First-principles data

Compound  Space group  Theory  Energy relative to the composition-weighted average of Ge₂N₂O and Si₂N₂O in their Imm2 forms [meV/atom]
SiGeN2O  Cc  MACE-MPA-0+D3(BJ) (machine-learned potential)  12.31